Calculated properties

Calculations on Be(Si) in diamond cubic Si (charge -2, Td symmetry, atom: the defect's Be, with 4 Si as neighbours) with r2SCAN yield an on-site force constant along the stiffest axis (all other atoms fixed) of 9.72 eV/Å², an on-site force constant along the intermediate principal axis (all other atoms fixed) of 9.71 eV/Å² and a lowest eigenvalue of the single-atom Hessian (all other atoms frozen) of 9.34 eV/Å².